DFT results

## MnCu3LiSe4 in No. 215, neutral Cu vacancy, 36-atom cell
PBEsol results
density of states within about 0.4 eV of the Fermi level: 0.452 states/eV per atom
spin polarisation near the Fermi level: 79.81 %
net spin moment of the cell: 11 μB
largest spin moment on one atom: 3.092 μB

## MgTi5 in P-6m2, neutral Ti vacancy (site 3 of 3), 24-atom cell
r2SCAN results
density of states within about 0.4 eV of the Fermi level: 1.132 states/eV per atom

## Hf2Te3Se5 in Pm
r2SCAN results
density of states within about 0.4 eV of the Fermi level: 0.135 states/eV per atom
shear modulus (Hill average): 28.20 GPa
Young's modulus (Hill average): 66.97 GPa
energy of mixing from HfTe4 and HfSe4 in the P4/mcc structure: -1.724 meV/atom
Poisson's ratio (Hill average): 0.188
longitudinal speed of sound in a polycrystal: 3.289 km/s

## ZnMg4Sr in No. 51, Ag at the Mg position (next to 6 Mg, 4 Sr and 2 Zn), 1 in 16
PBEsol results
density of states within about 0.4 eV of the Fermi level: 0.490 states/eV per atom

## Sn7Ir5 in No. 107, Ru at the Ir position (9-fold site), 1 in 15
PBEsol results
density of states within about 0.4 eV of the Fermi level: 0.412 states/eV per atom

## RhPdCuAl in F-43m, neutral Al-on-Rh antisite, 32-atom cell
optB86b-vdW results
density of states within about 0.4 eV of the Fermi level: 0.317 states/eV per atom

## Pt5Co4Fe in No. 47, neutral H interstitial, 40-atom cell
SOGGA results
density of states within about 0.4 eV of the Fermi level: 1.096 states/eV per atom
spin polarisation near the Fermi level: -57.61 %
net spin moment of the cell: 49.4 μB
largest spin moment on one atom: 2.989 μB

## Zr6C5O in No. 12, B at the C position (site 1 of 3), 1 in 20
HSE06 results
density of states within about 0.4 eV of the Fermi level: 0.168 states/eV per atom

## Al3Cu2 in No. 164
r2SCAN results
density of states within about 0.4 eV of the Fermi level: 0.232 states/eV per atom

## SnSc8Sb5 in No. 82, As at the Sb position (site 1 of 2), 1 in 10
HSE06 results
density of states within about 0.4 eV of the Fermi level: 0.797 states/eV per atom

## Sc2SbTe in No. 166, neutral Sb vacancy, 28-atom cell
PBEsol results
density of states within about 0.4 eV of the Fermi level: 0.584 states/eV per atom

## CoZrScGe2 in No. 12, Ti at the Sc position, 16.7% Ti
HISS results
density of states within about 0.4 eV of the Fermi level: 0.312 states/eV per atom

## A15 IrMo3, Bi at the Mo position, 1 in 24
PBEsol results
density of states within about 0.4 eV of the Fermi level: 1.051 states/eV per atom

## NiSr8Ba6 in No. 148
HSE06 results
density of states within about 0.4 eV of the Fermi level: 1.062 states/eV per atom

## RuK2Br6 in No. 225, neutral antisite Ru on the Br sublattice, 36-atom cell
PBEsol results
density of states within about 0.4 eV of the Fermi level: 0.500 states/eV per atom
largest spin moment on one atom: 1.035 μB

## WMo2VTe8 in Pmm2, neutral Te vacancy (site 3 of 4), 24-atom cell
vdW-DF-cx results
remark: doubtful: the cell, or its vacuum, may be too small for this result
density of states within about 0.4 eV of the Fermi level: 0.369 states/eV per atom
spin polarisation near the Fermi level: 4.22 %
net spin moment of the cell: 1.201 μB
largest spin moment on one atom: 1.292 μB

## Pt2Sr2Sb3As in No. 38
r2SCAN results
density of states within about 0.4 eV of the Fermi level: 0.346 states/eV per atom

## YRe4Si2 in P42/mnm, Ge substituting for Si, 1 in 8
PBEsol results
density of states within about 0.4 eV of the Fermi level: 0.487 states/eV per atom

## Al2Pd4YLa in No. 187, Ga at the Al position, 1 in 8
r2SCAN results
density of states within about 0.4 eV of the Fermi level: 0.521 states/eV per atom

## Zr4SnC2Sb in P-6m2, neutral Zr vacancy (site 2 of 2), 32-atom cell
BEEF-vdW results
density of states within about 0.4 eV of the Fermi level: 0.434 states/eV per atom

## Zn3FeHf4 in No. 123, neutral Fe vacancy, 32-atom cell
PBEsol results
density of states within about 0.4 eV of the Fermi level: 0.579 states/eV per atom
spin polarisation near the Fermi level: 6.38 %
net spin moment of the cell: 0.622 μB
largest spin moment on one atom: 0.876 μB

## InNb2 in No. 11
r2SCAN+D3(BJ)+SOC results
remark: doubtful: the average over energy may be far from the value at the Fermi level itself, and can even change the other way
density of states within about 0.4 eV of the Fermi level: 0.661 states/eV per atom

## InCu2Mg in No. 194, Au at the Cu position, 1 in 12
PBEsol results
density of states within about 0.4 eV of the Fermi level: 0.280 states/eV per atom

## AlGaCa2 in No. 63, Pb at the Ga position, 1 in 8
BEEF-vdW results
density of states within about 0.4 eV of the Fermi level: 0.625 states/eV per atom

## Cu3SbSe4 in I-42m, Sc substituting for Sb, 1 in 4
r2SCAN results
density of states within about 0.4 eV of the Fermi level: 0.455 states/eV per atom

## Al5MoNbTi in No. 123, neutral antisite Al on the Mo sublattice, 32-atom cell
r2SCAN results
density of states within about 0.4 eV of the Fermi level: 0.466 states/eV per atom

## PdMoV in No. 129
PBEsol results
density of states within about 0.4 eV of the Fermi level: 0.956 states/eV per atom

## AgCuPt4 in No. 119
PBEsol results
remark: doubtful
density of states within about 0.4 eV of the Fermi level: 0.419 states/eV per atom

## Al3Ta4 in No. 191
MGGAC results
density of states within about 0.4 eV of the Fermi level: 0.678 states/eV per atom

## HfSTe, freestanding sheet
r2SCAN results
density of states within about 0.4 eV of the Fermi level: 0.100 states/eV per atom

## Ta3CrTi2C6 in No. 12, neutral Ta vacancy (site 1 of 2), 24-atom cell
vdW-DF-cx results
density of states within about 0.4 eV of the Fermi level: 0.362 states/eV per atom
spin polarisation near the Fermi level: 11.82 %
net spin moment of the cell: 1.429 μB
largest spin moment on one atom: 0.957 μB

## Pt5Ag in P4/mmm, neutral Pt vacancy (site 1 of 3), 24-atom cell
MS0 results
density of states within about 0.4 eV of the Fermi level: 1.046 states/eV per atom